A surface Hf atom (bonded to 6 O, and to N of the adsorbate; 1.1 Å below the adsorbate-free surface's top heavy atom) beside reacted Sn(NMe2)4 (turned into C8H25N4Sn (with H from the slab, on Hf and O)) on hydroxylated monoclinic HfO2(001), with 7.6 bridging OH per nm² (coverage 0.95 per nm²) was studied in PBEsol ΔSCF on r2SCAN+rVV10 geometries (remark: its lab check passed, but had no case like this; its calibration, in a metal, may not carry over; other products may be lower; less sure for a transition metal in a compound), where its Hf 4f7/2 core-level binding energy (CLBE, from the surface's pre-adsorption vacuum level, aligned to one measured peak) equals 21.04 eV.